DFT results

With r2SCAN on HSE06 geometries, we obtain for Mn on Hf's site in HfSiO4 (space group I41/amd) (charge -2, spin 5/2, about D2d symmetry) a net spin on all the Hf atoms of 0.01 electrons, a net spin on all the Mn atoms of 4.66 electrons, a net spin on all the O atoms of 0.31 electrons and a net spin on all the Si atoms of 0.02 electrons.

Calculations on the (B(In) + H(i)) complex in indium(III) phosphide (charge 0, spin 1/2, about C3v symmetry, nucleus: In with 4 P at 2.54 to 2.55 Å, 2.54 Å from the atom with the most spin, mean of 3 alike) with r2SCAN on HSE06 geometries (remark: this charge is never the stable one) yield a net spin on the atom (in its Voronoi cell) of 0.004 electrons.

Calculations on the gas-phase protolysis Ru(EtCp)(dmpd) + HI → Ru(dmpd)I + EtCpH (EtCpH: 1-ethylcyclopentadiene, dmpd: 2,4-dimethylpentadienyl) with PBE0-D3(BJ)//ωB97X-D3(BJ) (remark: the same calculation in ωB97M-V missed its lab check on activation energies; a structure keeps a stray imaginary mode; a lower saddle may exist) yield an activation enthalpy at 298 K (from separated reactants, singlet path) of 138.5 kJ/mol.

Calculations on a Ru atom (bonded to 7 C, and to 3 Pd of the surface) of intact adsorbed Ru(EtCp)2 on uncovered (111) face of palladium (coverage 0.95 per nm²) with r2SCAN on r2SCAN+rVV10 geometries (remark: partly dissociated, with a bond stretched by over 18%) yield a Bader charge of Ru (ground state) of 0.57 e, a Bader charge of Ru (with the core hole, counting its charge) of 0.23 e and an adsorbate's gain of Bader electrons with the core hole (which overstates the charge transfer) of 1.09.

Calculations on an O atom (bonded to 4 In; 3.41 Å from the defect) at interstitial H (charge -1; as a hydroxyl; nearest metals In at 2.6 Å, In at 2.7 Å, In at 2.7 Å, In at 2.9 Å and In at 3.5 Å) in am-In2O3 with HSE06 on r2SCAN geometries (remark: such values missed their lab check; a learned potential made the glass; it may ionize in a larger cell; metals trap two of the electrons, and in HSE06 such forms are almost never as stable as charge +1; includes a lasting rearrangement of the glass) yield a quadrupole coupling C_Q of ¹⁷O of -1.53 MHz.

Calculations on the (In(Ga) + V(Ga)) complex in beta-gallia (charge -1, spin 1, on the Ga site with 4 O at a mean 1.84 Å and the Ga site with 6 O at a mean 2.00 Å, about Cs symmetry, nucleus: Ga with 6 O at 1.97 to 2.00 Å, part of the defect, 3.78 Å from the atom with the most spin) with hybrid DFT (HSE06) (remark: the isotropic part lacks core polarization) yield an isotropic ⁶⁹Ga hyperfine coupling a of -1.75 MHz and an axial ⁶⁹Ga hyperfine coupling b (A∥ = a + 2b) of 0.37 MHz.

With optB88-vdW//rev-vdW-DF2, we obtain for the reaction AlH(CH3)2* → AlH(CH3)* + CH3* on Al-terminated RuAl(100) precovered with 3.1 (Cp) per nm² (1.61 nm² cell) (remark: this method puts whole depositions too far uphill; an adsorbed state may be short-lived) a reaction energy (each species adsorbed separately) of 0.03 eV.

With r2SCAN on HSE06 geometries, we obtain for the (Sr(La) + H(i)) complex in hexagonal lanthanum(III) oxide (charge -1, spin 1/2, about Cs symmetry) (remark: this charge is never the stable one) a net spin on all the H atoms of 0.62 electrons, a net spin on all the La atoms of 0.01 electrons, a net spin on all the O atoms of 0.38 electrons and a net spin on all the Sr atoms of 0.00 electrons.

With rev-vdW-DF2, we obtain for the formation of N(CH3)2* and NH2* from (CH3)2NNH2* on rhodium (111) precovered with CO at an areal density of 9.9 × 10¹⁴ cm⁻² (1.01 nm² cell) (remark: the surface itself rearranges; the layer rearranges into a higher form than its reference, and a lower one may exist; the saddle is mainly another motion than the bond's breaking) a N-N distance in the transition state (breaking bond) of 2.67 Å, a magnitude of the transition state's imaginary frequency (rigid slab) of 147 cm-1, a net Bader charge on the adsorbate in the transition state of 0.12 e and a zero-point correction to the forward barrier of -0.18 eV.

With r2SCAN with HSE06 band edges, we obtain for Nb(In) in Al3InP4 (space group No. 215) (an ordered alloy) (remark: such peaks were too low in GaN) an emission peak if radiative (electron capture at charge +1) of 1.23 eV.

With HSE06 ΔSCF on r2SCAN geometries, we obtain for the (Ge(Si) + Te(Si)) complex in elemental silicon (charge 0, atom: Ge with 3 Si at 2.36 to 2.37 Å and 1 Te at 2.76 Å, part of the defect) (remark: such values missed their lab check; one k-point can split like atoms by about 0.3 eV; less sure, as charge may have moved towards the hole) a core-level Ge 2p binding-energy shift (relative to Ge on Si's site at charge 0) of -0.11 eV.

Calculations on beryllium-doped ZrO2 in the polar Pca2_1 phase, Be on 3.12% of cation sites with compensating V_O on 1.56% of O sites (clamped to the polar phase's (001) plane at +2% biaxial strain, in its own lowest orientation, one quasi-random Zr31BeO63 cell) with r2SCAN+rVV10 (remark: not checked against measurements) yield an energy relative to the polar Pca21 film of -3.0 meV per formula unit.